Calculated properties

Q: What does r²SCAN+rVV10 with HSE06 band edges give for a pentamolybdenum trisilicide (110) [I4/mcm] contact to aluminum tantalate (010) [Pbcn] (remark: this method failed a lab check: a barrier's change between two metals on one substrate)?
A: The n-type SBH is 0.66 eV and the p-type SBH is 4.32 eV.